DFT results

PBE0-D3(BJ) predicts that the gas-phase reaction Ta(vinyl)F4 → TaF4 + vinyl (remark: not checked against measurements) has a bond dissociation enthalpy (BDE) at 298 K of 317.3 kJ/mol and a reaction entropy change at 298 K, 1 bar of 176 J/(mol K). ωB97M(2)//PBE0-D3(BJ) predicts that the gas-phase reaction BiCl2Br → BiCl2 + Br (remark: not checked against measurements) has a bond dissociation enthalpy (BDE) at 298 K of 249.0 kJ/mol. r2SCAN-D4//PBE0-D3(BJ) predicts that the gas-phase reaction GaEtCl2 → GaEtCl + Cl (remark: not checked against measurements) has a bond dissociation enthalpy (BDE) at 298 K of 419.5 kJ/mol. CCSD(T)//PBE0-D3(BJ) predicts that the gas-phase reaction CoCp(CO)(NMe3) → CoCp(NMe3) + CO (remark: a ground state's spin is unsure) has a bond dissociation enthalpy (BDE) at 298 K of 114.8 kJ/mol.